Calculated properties

r²SCAN gives Fe₁₁Si (Cmmm) a Si magnetic moment of -0.13 μB. r²SCAN gives Rb₃ReBr₂F₆ (C2/m) an enthalpy of formation of -2.37 eV per atom. r²SCAN gives palladium(III) oxide (Cmmm) a mean Bader basin volume V_Bader of Pd of 13.0 Å³ and a mean Bader basin volume V_Bader of O of 10.2 Å³. r2SCAN+U gives Sr₂MnCrCmO₇ (I4mm) a net magnetic moment of 7.58 μB per formula unit, a saturation magnetization of 0.60 T and a spin polarization at the Fermi level of -61 %. r2SCAN+rVV10 predicts that LaCoSn₂Bi (P4/mmm) has an interband contribution to ε2 at 0.5 eV of 35, an interband contribution to ε2 at 0.75 eV of 24, an interband contribution to ε2 at 1 eV of 22, an interband contribution to ε2 at 1.25 eV of 44, an interband contribution to ε2 at 1.5 eV of 39 and an interband contribution to ε2 at 2 eV of 27. r2SCAN+rVV10 shifted to the HSE06 gap gives C₆H₁₈ClN₃O₇S (P31c) an ordinary index no at 589 nm (E ⊥ c) of 1.65 and a n (E ∥ c, λ = 589 nm) of 1.64. r2SCAN+rVV10 gives KCdPS4 (P21/m) a distance between the nearest phosphorus and sulfur atoms of 2.03 Å, a distance between the nearest cadmium and sulfur atoms of 2.62 Å and a distance between the nearest potassium and sulfur atoms of 3.12 Å. r²SCAN predicts that TaNi6Ga (P-6m2) has a worst-axis ρ0λ of 37.0 ×10⁻¹⁶ Ω m². r²SCAN gives calcium nitride fluoride (R3̄m) a distance between the nearest calcium and nitrogen atoms of 2.38 Å and a distance between the nearest calcium and fluorine atoms of 2.59 Å. r²SCAN predicts that CeAu₂Cd (Fm3̄m) has a magnetization M of 0.29 μB per atom. r²SCAN predicts that double perovskite Sm₂MgIrO₆ has a modulus of rigidity of 70.8 GPa, a Young modulus of 188 GPa, a Poisson's ratio ν of 0.33, a ρ of 8.59 g/cm^3, a bulk modulus of 179 GPa and a universal anisotropy index A^U of 0.63. r2SCAN+rVV10 gives La₃AlC₃ (Pmma) a bare conduction-electron plasma energy Ep of 2.60 eV, a minimum principal-axis bare plasma energy ħω_p,min of 1.82 eV, a lowest plasmon energy of 11.23 eV, a −ε′/ε″ (633 nm) of 0.04, a solar energy absorption of an opaque layer of 55 % and a luminous transmittance T_lum for a 10 nm thin film of 41 %.